With PBEsol, we obtain for KLiWCl6 (space group F-43m) an average DOS within approximately ±0.2 eV of the Fermi level of 0.970 states/eV per atom.

Calculations on rhombohedral Li3Al2 (space group R-3m, rhombohedral) (+3% biaxial (0001) strain at constant perpendicular cell length) with PBE yield an average DOS within approximately ±0.2 eV of the Fermi level of 0.208 states/eV per atom, an E_strained − E_unstrained of 11.49 meV per atom and an average of the two in-plane principal stresses (tension taken as positive) of 3.491 GPa.

Calculations on tetragonal NiGa2Se4 (space group I-42m, tetragonal) ((001)-plane biaxial strain: +0.5%) with PBE yield an average DOS within approximately ±0.2 eV of the Fermi level of 0.604 states/eV per atom, a spin polarization near the Fermi level of -69.30 %, a largest local spin magnetic moment μ_spin of 1.084 Bohr magnetons, an E_strained − E_unstrained of 0.197 meV per atom and an average of the two in-plane principal stresses (tension taken as positive) of 0.284 GPa.

Calculations on tetragonal Hf2Ni (space group I4/mcm, tetragonal) with PBEsol yield an average DOS within approximately ±0.2 eV of the Fermi level of 0.976 states/eV per atom.

Calculations on tetragonal TiTaNbC3 (space group I4mm, tetragonal) with RPBE yield an average DOS within approximately ±0.2 eV of the Fermi level of 0.343 states/eV per atom.

Calculations on Pd with LDA yield an average DOS within approximately ±0.2 eV of the Fermi level of 2.041 states/eV per atom, an average Fermi velocity of 3.032 10⁵ m/s, a G_Hill of 57.00 GPa, a Hill-averaged Young's modulus of 158.2 GPa, a single-crystal elastic constant C11 of 275.8 GPa and a single-crystal elastic constant C12 of 214.1 GPa. Measurements on it find a shear modulus of 43 GPa (polycrystal, coarse-grained, fully dense), a Young's modulus of 123 GPa (fcc), a C11 of 226.2 GPa (280 K) and a C12 of 173 GPa (fcc).

With PBE, we obtain for orthorhombic CoNiAl2 (space group Pmm2, orthorhombic) (+0.5% uniaxial deformation along [001]) an average DOS within approximately ±0.2 eV of the Fermi level of 0.629 states/eV per atom, an average Fermi velocity of 3.090 10⁵ m/s, an E_strained − E_unstrained of 0.187 meV per atom and a uniaxial normal stress (compression negative) of 0.847 GPa.

With r2SCAN, we obtain for tetragonal LiAu2P2 (space group I4/mmm, tetragonal) an average DOS within approximately ±0.2 eV of the Fermi level of 0.214 states/eV per atom.

With PBEsol, we obtain for tetragonal SrCoNO2 (space group P4/mmm, tetragonal) (+2.4% uniaxial deformation along [110]) an average DOS within approximately ±0.2 eV of the Fermi level of 0.733 states/eV per atom, a largest local spin magnetic moment μ_spin of 0.371 Bohr magnetons, an E_strained − E_unstrained of 4.098 meV per atom and a uniaxial normal stress (compression negative) of 5.206 GPa.

Calculations on anti-NiAs-type NbN with LDA yield an average DOS within approximately ±0.2 eV of the Fermi level of 0.290 states/eV per atom, an average Fermi velocity of 4.627 10⁵ m/s and an E − E(WC-type) of 147.3 meV per atom.

Calculations on PtNiGeSi (space group P21/m) with optB88-vdW yield an average DOS within approximately ±0.2 eV of the Fermi level of 0.368 states/eV per atom.

Calculations on WC-type VC with TPSS yield an average DOS within approximately ±0.2 eV of the Fermi level of 0.677 states/eV per atom, an average Fermi velocity of 2.805 10⁵ m/s, a spin polarization near the Fermi level of -11.53 % and a largest local spin magnetic moment μ_spin of 0.620 Bohr magnetons.

Calculations on Li3ZnSn (space group R3m) (+3.6% uniaxial strain along [0001], other dimensions held) with PBE yield an average DOS within approximately ±0.2 eV of the Fermi level of 0.217 states/eV per atom, an E_strained − E_unstrained of 5.181 meV per atom and a uniaxial normal stress (compression negative) of 2.571 GPa.

Calculations on monoclinic VPt2S6 (space group C2/m, monoclinic) with r2SCAN+rVV10 yield an average DOS within approximately ±0.2 eV of the Fermi level of 0.399 states/eV per atom, a spin polarization near the Fermi level of 63.61 % and a largest local spin magnetic moment μ_spin of 1.408 Bohr magnetons.

Calculations on tetragonal GaAl4 (space group I4/mmm, tetragonal) with vdW-DF-cx (remark: doubtful) yield an average DOS within approximately ±0.2 eV of the Fermi level of 0.397 states/eV per atom.

Calculations on SrMn2BiO6 (space group I4mm) (-3.6% uniaxial strain along [100]) with r2SCAN+rVV10 yield an average DOS within approximately ±0.2 eV of the Fermi level of 0.111 states/eV per atom, a spin polarization near the Fermi level of 100 % and a largest local spin magnetic moment μ_spin of 2.967 Bohr magnetons.

With PBEsol, we obtain for orthorhombic Ni3Zn3GaBi (space group Amm2, orthorhombic) an average DOS within approximately ±0.2 eV of the Fermi level of 0.475 states/eV per atom.

Calculations on hexagonal La2Au2SnAs (space group P-6m2, hexagonal) ((0001)-plane biaxial strain: -2%) with PBEsol yield an average DOS within approximately ±0.2 eV of the Fermi level of 0.922 states/eV per atom.

Calculations on monoclinic Li2Ag3In3 (space group Cm, monoclinic) (+3% biaxial (001) strain at constant perpendicular cell length) with PBE+D3(BJ) (remark: doubtful: the k-mesh, or the interpolation on it, may be too coarse) yield an average DOS within approximately ±0.2 eV of the Fermi level of 0.306 states/eV per atom.

With PBEsol, we obtain for tetragonal Cr2ZrCN2 (space group I4mm, tetragonal) (-3.6% biaxial (001) strain at constant perpendicular cell length) an average DOS within approximately ±0.2 eV of the Fermi level of 0.512 states/eV per atom, a spin polarization near the Fermi level of 16.66 %, a largest local spin magnetic moment μ_spin of 1.898 Bohr magnetons, an E_strained − E_unstrained of 61.51 meV per atom and an average of the two in-plane principal stresses (tension taken as positive) of -30.23 GPa.

With PBEsol, we obtain for orthorhombic RuWO5 (space group Amm2, orthorhombic) an average DOS within approximately ±0.2 eV of the Fermi level of 0.245 states/eV per atom.

Calculations on trigonal CaZn2Sb2 (space group P-3m1, trigonal) (at 1.5 gigapascals) with PBEsol yield an average DOS within approximately ±0.2 eV of the Fermi level of 0.050 states/eV per atom.

With PBE, we obtain for TiS (space group P63/mmc) (+1.5% uniaxial strain along [11-20]) an average DOS within approximately ±0.2 eV of the Fermi level of 0.614 states/eV per atom, an E_strained − E_unstrained of 1.423 meV per atom and a uniaxial normal stress (compression negative) of 2.142 GPa.

With PBE, we obtain for Mo (space group Im-3m) (+0.8% biaxial strain in the (001) plane) an average DOS within approximately ±0.2 eV of the Fermi level of 0.629 states/eV per atom, an average Fermi velocity of 7.758 10⁵ m/s, an E_strained − E_unstrained of 3.250 meV per atom and an average of the two in-plane principal stresses (tension taken as positive) of 4.140 GPa.

Calculations on TiN (at 10 gigapascals) with SCAN yield an average DOS within approximately ±0.2 eV of the Fermi level of 0.387 states/eV per atom and an average Fermi velocity of 7.627 10⁵ m/s.

Calculations on BiCo6InN2 (space group P4/mmm) with PBE yield an average DOS within approximately ±0.2 eV of the Fermi level of 0.715 states/eV per atom, a spin polarization near the Fermi level of -60.56 % and a largest local spin magnetic moment μ_spin of 1.045 Bohr magnetons.

With r2SCAN+rVV10, we obtain for tetragonal CrReS6 (space group P4/m, tetragonal) an average DOS within approximately ±0.2 eV of the Fermi level of 0.422 states/eV per atom.

With PBEsol, we obtain for tetragonal VWGe2Si2 (space group P4/mmm, tetragonal) ((001)-plane biaxial strain: -1%) an average DOS within approximately ±0.2 eV of the Fermi level of 0.338 states/eV per atom, an E_strained − E_unstrained of 3.847 meV per atom and an average of the two in-plane principal stresses (tension taken as positive) of -4.252 GPa.

Calculations on hexagonal Na4CaCS (space group P-6m2, hexagonal) ([11-20], [0001] shear strain component = +4.5%) with PBE (remark: doubtful) yield an average DOS within approximately ±0.2 eV of the Fermi level of 0.122 states/eV per atom.

Calculations on L12 Ni3Si with WC (remark: doubtful) yield an average DOS within approximately ±0.2 eV of the Fermi level of 0.461 states/eV per atom.

Calculations on rhombohedral ZrRuSiN (space group R3m, rhombohedral) with r2SCAN yield an average DOS within approximately ±0.2 eV of the Fermi level of 0.598 states/eV per atom and an average Fermi velocity of 2.931 10⁵ m/s.

With PBE, we obtain for TaMo3N4 (space group R-3m) (at 3 GPa) an average DOS within approximately ±0.2 eV of the Fermi level of 0.656 states/eV per atom.